Calculated properties

G0W0 from r2SCAN, before the exciton gives orthorhombic Bi2Al4O9 (Pbam) a calculated G₀W₀ quasiparticle gap (excitonic effects neglected) of 4.81 eV. at 0 K, r2SCAN+rVV10 predicts that tetragonal Al2CS (I-42d) has a largest clamped electro-optic coefficient of 0.82 pm/V, a max. n³r^S of 12.2 pm/V and a maximum clamped electro-optic figure of merit n³r/ε (ε along the field) of 1.27 pm/V. r2SCAN+U predicts that V2O3F (Cmcm) has a calculated density of 4.43 g/cm3 and a decomposition energy ΔEd (compound minus competing phases) of 3 meV per atom. Experiment gives V2O3F (rutile, P42/mnm) a density of 4.57 g/cm³ (X-ray density, X-ray cell). r2SCAN meta-GGA gives monoclinic Y4Ni3Ge (Pm) a net magnetization of 0.00 μB per atom. AMSET without the carriers' screening of phonons (r2SCAN's bands fitted to HSE06's, with spin-orbit coupling) gives Cd4ZnSe5 (R3m) a relative contribution of polar optical phonons to electron scattering in the pure crystal at 900 K of 96 %, an n-type power factor anisotropy at 900 K (AMSET, best-axis peak over worst-axis value at the same doping) of 1.0, an AMSET power factor at 900 K and optimal electron doping along the most favourable axis of 4.7 μW/(cm K²), an electrical conductivity σ calculated with AMSET for 10¹⁹ cm⁻³ electron doping at 900 K of 129 S/cm and a μe (n = 10¹⁹ cm⁻³, 900 K, AMSET) of 81 cm²/(V s). r2SCAN meta-GGA gives ferroelectric lithium niobate a static relative permittivity of 34.2. Experimentally, it has a static permittivity of 28 (single crystal, 298 K, component along modulating field). r2SCAN meta-GGA predicts that tetragonal Sc2AgSi2 (P4/mbm) has a net magnetization of 0.00 μB per atom. r2SCAN meta-GGA gives the (111) surface of Ni2VAl (Fm-3m) (no spin) a surface formation energy of 2.31 J/m^2. r2SCAN meta-GGA predicts that MnPdAs (P-62m) has a calculated density of 8.10 g/cm3, a decomposition energy ΔEd (compound minus competing phases) of 30 meV per atom, an atomisation energy per atom of 3.83 eV atom⁻¹ and a DOS at the Fermi level of 0.29 per eV per atom. r2SCAN, for the best-conducting or the mean polarisation predicts that monoclinic CsAu2Sn2 (C2/m) (remark: above a zero of ε1 at 1.63 eV that is too damped to count) has a ħω_p of the lowest plasmon (most conductive polarisation or polarisation average) of 8.82 eV. r2SCAN meta-GGA predicts that the (010) surface of monoclinic SbP2O7 (P21/c) has a surface formation energy of 0.73 J/m^2. r2SCAN meta-GGA gives monoclinic Y3Ag4Sn4 (C2/m) a calculated density of 7.63 g/cm3, a decomposition energy ΔEd (compound minus competing phases) of 0 meV per atom, an atomisation energy per atom of 3.90 eV atom⁻¹ and a DOS at the Fermi level of 0.22 per eV per atom. r2SCAN meta-GGA predicts that the (01-15) surface of Y4NiS3 (R-3m) has a vacuum work function of 2.75 eV. r2SCAN+rVV10 gives orthorhombic La2PdGa3 (Fmmm) a net magnetization of 0.00 μB per atom. HSE06 hybrid DFT predicts that monoclinic Ca2GaGeN (P21/m) has a calculated VBM–CBM gap of 0.41 eV. r2SCAN, static, by perturbation theory predicts that C-type AlP3O9 (Cc) has a static SHG d_max (parallel polarizations) of 0.17 pm/V and a powder-averaged static SHG coefficient of 0.104 pm/V. r2SCAN meta-GGA gives monoclinic YCu2Te3 (C2/m) a net magnetization of 0.00 μB per atom. r2SCAN meta-GGA gives orthorhombic Dy3GaTe2 (Immm) a phonon mean free path at which the normalized cumulative κL reaches 0.5 (BTE with r2SCAN, T = 300 K) of 35.1 nm and a four-phonon contribution to the total scattering rate of heat-carrying phonons at 300 K (r2SCAN) of 10.8 %. r2SCAN meta-GGA gives Fe7Ge3 (C2/m) an incompressibility of 142 GPa. r2SCAN+D4 predicts that orthorhombic Si2Se (Cmcm) has an E_f of -0.20 eV atom⁻¹. r2SCAN meta-GGA predicts that monoclinic CuTaO3 (C2/m) has a lattice thermal conductivity along the most conductive direction at 300 K (BTE, r2SCAN) of 4.92 W/(m·K). r2SCAN meta-GGA gives the (001) surface of Ba4Nb25O40 (P2/m) a vacuum work function of 4.37 eV. r2SCAN+rVV10 predicts that the (100) surface of monoclinic TlBiP2Se6 (P21/c) has an ionization potential of 5.36 eV. r2SCAN with independent particles and HSE06's gap, at long wavelengths gives CuPt-ordered GaAlAs2 (gap: HSE06, wavelength: 193, thickness: 500) a static refractive index in the independent-particle approximation of 3.03 and a long-wavelength birefringence in the independent-particle approximation of 0.010. r2SCAN meta-GGA predicts that tetragonal MgHgZn2Se4 (I-42m) has a calculated density of 5.54 g/cm3, a decomposition energy ΔEd (compound minus competing phases) of 20 meV per atom and an atomisation energy per atom of 2.74 eV atom⁻¹. r2SCAN meta-GGA predicts that orthorhombic Ca3Mg4Sn4 (Immm) has a cell volume per atom of 26.4 Å3/atom. r2SCAN+rVV10 predicts that Cs6MgS4 (P63mc) has an incompressibility of 21 GPa. r2SCAN meta-GGA predicts that the (010) surface of monoclinic CsKTiO3 (C2/c) has a surface formation energy of 0.40 J/m^2. r2SCAN+rVV10 predicts that tetragonal BaY2O2 (I4/mmm) has a spectral width of the hyperbolic region of 0.00 eV, a C*ab of 18, a L* of 62, an a* (+ red, − green) of -7, a b* component in CIE L*a*b* color space of 17 and a plasma energy (minimum over polarisation directions) of 1.27 eV. a thermal average over PBEsol's bands (fitted to HSE06's) predicts that orthorhombic K2AuP (Cmcm) has an electron conductivity mass m*c of 0.32 m₀. HSE06 hybrid DFT gives triclinic NaNdBr4 (P-1) (remark: 4f levels left out) a calculated VBM–CBM gap of 4.59 eV. HSE06 hybrid DFT gives monoclinic vanadium oxydifluoride (Cc) a phonon MFP at 50% of cumulative κL at 300 K from the HSE06 Boltzmann transport equation of 7.2 nm and a four-phonon scattering rate normalized to the total rate for heat-carrying phonons at 300 K (BTE at the HSE06 level) of 19.2 %.